First-principles data

formula  space group  system  functional  remark  enthalpy difference with respect to the P$\bar{3}$m1 structure [meV per atom]
CoSi$_{2}$ (cobalt disilicide)  No. 139  under 4 GPa  r2SCAN  doubtful: it includes the strain energy of another functional's geometry  30.89